crystal	symmetry	system	theory	remark	result
tetragonal SrTiO₃	I4/mcm, tetragonal	substitutional Ir on the Ti site, charge 0, spin 1/2, about C1 symmetry, nucleus: Sr with 12 O at 2.65 to 2.87 Å, 3.38 Å from the atom with the most spin	DD-PBE0 on HSE06 geometries	some of the distortion may be the host's own	site spin magnetisation (Voronoi-cell integration) 0.001 electrons
Cu_Si at the Σ9 (221)[11̄0] STGB in fluorite-type CoSi₂	-	number of solute atoms per unit GB area = 0.79 nm⁻²	r2SCAN + Landauer transport	this method missed its lab check on pure metals' clean boundaries; may not be converged	excess specific resistance relative to the clean boundary -0.060 fΩ m²; areal resistance 1.92 fΩ m²; average reflection probability R 61.0 %; area-normalised Landauer conductance, G/A 0.3169 ×10¹⁵ S/m²